Simulation summary

| Formula | Symmetry | Theory | Magnetic moment per atom [μB per atom] |
|---|---|---|---|
| lithium copper plutonium selenide (Li₄CuPu₃Se₈) | C2/m, #12 | r2SCAN | 0.00 |